{"compound": "EuPdCd", "space_group": "Pnma", "method": "PBE", "largest atomic moment [μB]": 6.74, "magnetisation [T]": 1.14, "size of the spin polarisation at Fermi level [%]": 42, "lead of parallel spins over the best other order [meV per magnetic atom]": 3}
{"compound": "Cs3Cr2Br2Cl7", "space_group": "Cm", "method": "r2SCAN+U", "density [g/cm³]": 3.54, "energy above competing phases [meV/atom]": 15}